{"formula": "Mo thermal ALD on Mo(111) with MoCl₄ as the precursor and NH₃ as the co-reactant", "case": "doses: 10 Pa for 2 s then 100 Pa for 10 s, with 5 s purges", "xc": "a mean-field microkinetic model on r²SCAN+rVV10//rev-vdW-DF2 (worse than guessing on published processes)", "remark": "this model missed its lab check; saturation is unsure, as dense layers rebuild the surface; no growth of Mo; that may be false, as this functional puts deposition too far uphill", "net growth per cycle of molybdenum at a deposition temperature of 300 °C [atoms/nm²]": 0.058}
{"formula": "thermal ALD cycle MoF₅ → purge → SiH₂I₂ → purge for Mo₃Si on the Si-terminated (110) surface of Mo₃Si", "case": "doses: 10 Pa for 2 s then 100 Pa for 10 s, with 5 s purges", "xc": "a mean-field microkinetic model on optB88-vdW//rev-vdW-DF2 (worse than guessing on published processes)", "remark": "this model missed its lab check; growth from the precursor alone may be false; some by-products' volatility is assumed; saturation is unsure, as dense layers rebuild the surface; self-limited growth, off the film's composition; the amount may depend on the film's assumed reach; the outcome rests on a by-product's vapour pressure, which is very unsure", "net growth per cycle of molybdenum at a deposition temperature of 200 °C [atoms/nm²]": 17, "net growth per cycle of silicon at a deposition temperature of 200 °C [atoms/nm²]": 33}
{"formula": "thermal AB-cycle ALD of MoSi₂ (A = MoCl₅, B = SiH₃CH₃) on Si-terminated tetragonal MoSi₂(112)", "case": "doses: 10 Pa for 2 s then 100 Pa for 10 s, with 5 s purges", "xc": "a mean-field microkinetic model on r²SCAN+rVV10//rev-vdW-DF2 (worse than guessing on published processes)", "remark": "this model missed its lab check; some by-products' volatility is assumed; saturation is unsure, as dense layers rebuild the surface; etching; that may be false, as this functional puts deposition too far uphill; the amount may depend on the film's assumed reach", "net growth per cycle of molybdenum at a deposition temperature of 300 °C [atoms/nm²]": -4.1, "net growth per cycle of silicon at a deposition temperature of 300 °C [atoms/nm²]": -8.1}